Computed values

Task: estimate the PBEsol+U result for PbZn2O3 (space group Immm) (at 5 GPa).
Answer: hole mass (harmonic mean over directions) 0.592 m_e

Task: estimate the r²SCAN result for ZnGaSbS (space group R3m, rhombohedral) (remark: doubtful: the gap is so narrow that the bands may be inverted).
Answer: hole mass (harmonic mean over directions) 0.143 m_e